First-principles data

crystal, symmetry, functional, result
In2SnSe3, P21/m, r2SCAN+rVV10, formation energy from the elements -0.47 eV atom⁻¹
Ru₂LaSiAs, "I4mm, #107", r2SCAN meta-GGA, ω_p 3.98 eV; √⟨v_F²⟩ 4.86 ×10⁵ m/s; figure of merit ρ_0λ 16.6 ×10⁻¹⁶ Ω m²; min. plasma freq. 3.20 eV; maximum Drude plasma frequency 5.19 eV; figure of merit ρλ along the optimal transport axis 10.2 ×10⁻¹⁶ Ω m²
ScMgIr, P-62m, r2SCAN meta-GGA, formation energy from the elements -0.65 eV atom⁻¹
Cs3NaSb2, C2/c, r2SCAN+rVV10, NN Sb–Sb separation 2.95 angstrom; NN Na–Sb separation 3.20 angstrom; NN Cs–Cs separation 3.61 angstrom; NN Cs–Sb separation 3.78 angstrom